First-principles data

elementary step O2* → 2O* on Rh(111) in the presence of 3.0 PF3* per nm², surface cell area 1.01 nm² by RPBE//rev-vdW-DF2 (remark: any barrier to entering the layer is left out) → E_a,app (from the gas-phase reactant) -0.73 eV
the reaction SiH3N(CH3)2* → N(CH3)2* + SiH3* on Ni/Si-terminated NiSi(111) precovered with 0.6 iPr-dad per nm², 1.54 nm² cell, iPr-dad: 1,4-diisopropyl-1,4-diazabutadiene by optB88-vdW//rev-vdW-DF2 (remark: the same calculation in rev-vdW-DF2 missed its lab check on clean surfaces' barriers; the top lies below the separated reactants or products) → E_a,app (from the gas-phase reactant) -1.22 eV
reaction Ir(EtCp)(cod)* → Ir(cyclo[CCH2CH2CHCHCH2CH2CH])(EtCp)* + H* on Ir(211) precovered with 7.7 CO per nm², 1.82 nm² cell, cod: 1,5-cyclooctadiene by optB88-vdW//rev-vdW-DF2 (remark: the same calculation in rev-vdW-DF2 missed its lab check on clean surfaces' barriers; the barrier may be too high, as the path starts above the reactants' lowest state; any barrier to entering the layer is left out) → E_a,app (from the gas-phase reactant) -0.26 eV
the reaction Al(iPr-amd)(CH3)2* → Al(CH3)2* + iPr-amd* on Co(0001), iPr-amd: N,N'-diisopropylacetamidinate by RPBE//rev-vdW-DF2 (remark: the barrier may be far too high, as the path may not begin at the reactant's lowest pose; only an estimate, as no saddle converged) → E_a,app (from the gas-phase reactant) 3.42 eV
decomposition of Ni(CO)4* to Ni(CO)3* + CO* on CH3-covered Al/Ni-terminated NiAl(110) at 5.3 CH3/nm², surface cell area 0.94 nm² by rev-vdW-DF2 (remark: this method missed its lab check on clean surfaces' barriers; any barrier to entering the layer is left out) → E_a,app (from the gas-phase reactant) -1.48 eV
reaction Co(iPr-dad)2* → Co(iPr-dad)* + iPr-dad* on Si-terminated CoSi2(111) precovered with 6.1 H per nm², 1.49 nm² cell, iPr-dad: 1,4-diisopropyl-1,4-diazabutadiene by rev-vdW-DF2 (remark: this method missed its lab check on clean surfaces' barriers; a structure isn't fully relaxed; any barrier to entering the layer is left out) → E_a,app (from the gas-phase reactant) -0.16 eV
reaction C2H2* → 2 CH* on Ru/Si-terminated CsCl-type RuSi(110) precovered with 14.4 Si per nm², surface cell area 0.97 nm² by r²SCAN+rVV10//rev-vdW-DF2 (remark: the same calculation in rev-vdW-DF2 missed its lab check on clean surfaces' barriers; the barrier may be too high, as the path starts above the reactants' lowest state; the surface itself rearranges) → E_a,app (from the gas-phase reactant) -0.73 eV, ΔE_TS relative to the clean surface (gas-phase reference for both) 0.07 eV
SiH3CH3(ads) → CH3(ads) + SiH3(ads) on TaSi2(10-12) (Si termination, F precoverage 15.7 nm⁻²), surface cell area 1.53 nm² by RPBE//rev-vdW-DF2 (remark: the layer has a lower arrangement that the search missed; the barrier may be too high, as the path starts above the reactants' lowest state; the surface itself rearranges; counts from the reactant's rearranged layer; the top may be too high, as its layer is in a higher form than the reactant's; the search may have missed a lower arrangement of the layer; may include a further rebuilding of the surface) → E_a,app (from the gas-phase reactant) 2.59 eV